Simulation summary

Task: estimate the DFT-r2SCAN result for a N monovacancy in β-Si3N4 in P63/m (charge +1, on the N site with 3 Si at 1.73 Å, atom: N with 3 Si at 1.72 to 1.75 Å, 2.8 Å from the defect) (remark: the vacancy's electrons may be shared out unevenly).
Answer: Bader charge of N (ground state) -2.29 e and change in the Bader charge of N (from the perfect crystal) 0.02 e

Q: What does DFT-r2SCAN give for a Ga monovacancy in wurtzite GaN in P63mc (in the q = -3 charge state)?
A: The Bader charge of N (mean over 3 atoms 2.1 Å from the defect's centre) is -1.58 e, the Bader charge of N (one atom 2.2 Å from the defect's centre) is -1.59 e and the Bader charge of Ga (mean over 12 atoms 3.1 Å from the defect's centre) is 1.61 e.